CF<sub>3</sub>COOH on clean NiSi(010) (Pnma setting, b the shortest axis), coverage 0.89 per nm², intact / rev-vdW-DF2 (remark: the thin slab distorts; the surface is metastable, as it has a lower form; at best metastable, as a reacted form is lower in r2SCAN+rVV10) / shortest O(adsorbate)-Si(surface) bond length: 1.71 angstrom